Simulation summary

| Compound | Symmetry | Case | Theory | Remark | Substitution energy [eV] |
|---|---|---|---|---|---|
| HfTa2C3 | C2/m, No. 12 | N-on-C substitution (NC) (site 1 of 2), substituted fraction x = 1/15 | DFT (PBE) | - | -0.9 |
| Cd4SeTe3 | Pmm2, No. 25 | Cl-on-Se substitution (ClSe), substituted fraction x = 1/4 | MACE-MPA-0 (machine-learned potential) | - | 0.0 |
| proustite Ag3AsS3 | - | Pb-on-As substitution (PbAs), substituted fraction x = 1/4 | TPSS | doubtful: it includes the strain energy of another functional's geometry | -0.1 |
| Mg2AgCuSb2 | R3m, No. 160 | Cd-on-Cu substitution (CdCu), substituted fraction x = 1/4 | DFT (PBE) | - | 0.8 |
| Sc3AlN4 | I4/mmm | Zr substituting for Sc (site 2 of 2), 1 in 12 | PET-MAD-S 1.6+D3(BJ) (machine-learned potential) | - | 0.4 |
| MoReS2Te2 | Imm2, No. 44 | Cl-on-S substitution (ClS) (next to 2 Mo and 1 Re), substituted fraction x = 1/8 | PET-MAD-S 1.6 (machine-learned potential) | - | 0.5 |
| C54 RuAl2 | - | Cd-on-Al substitution (CdAl), substituted fraction x = 1/16 | PET-OMat-S (machine-learned potential) | - | 1.9 |
| AlInO3 | R3c, No. 161 | W-on-In substitution (WIn), substituted fraction x = 1/8 | DFT (PBEsol) | - | 2.5 |
| LaAu | Cmcm, No. 63 | K-on-La substitution (KLa), substituted fraction x = 1/12 | PET-OMat-S (machine-learned potential) | - | 1.5 |
| In2Ga2AlP5 | Cm, No. 8 | Pb-on-In substitution (PbIn) (site 1 of 2), substituted fraction x = 1/6 | DFT (PBE) | doubtful: it includes the strain energy of another functional's geometry | 1.7 |
| Al3As2Sb | P3m1, No. 156 | Ge-on-Sb substitution (GeSb), substituted fraction x = 1/4 | MACE-MPA-0+D3(BJ) (machine-learned potential) | - | 0.5 |
| Zr2BC | R-3m, No. 166 | Ta-on-Zr substitution (TaZr), substituted fraction x = 1/14 | PET-OMat-S (machine-learned potential) | - | -0.2 |
| NiZnAl4 | I422, No. 97 | Cd-on-Zn substitution (CdZn), substituted fraction x = 1/4 | DFT (PBE) | doubtful: it includes the strain energy of another functional's geometry | 1.3 |
| Cd2SeTe | R3m | As substituting for Te, 1 in 7 | rSCAN | doubtful: it includes the strain energy of another functional's geometry | 1.5 |
| TiO2-II | Pbcn | Pd substituting for Ti, 1 in 8 | DFT (PBEsol) | - | 8.4 |
| Y2NP | R-3m, No. 166 | La-on-Y substitution (LaY), substituted fraction x = 1/14 | DFT (PBEsol) | - | 0.8 |